DFT results

(101̄0)-oriented Zn₂Au₂MgBa surface (P3̄m1, no. 164), 7.8 Å thick layer; r²SCAN; mean nearest-neighbour distance 2.717 Å; film thickness (nucleus to nucleus) 6.296 Å; minimum interatomic distance 2.538 Å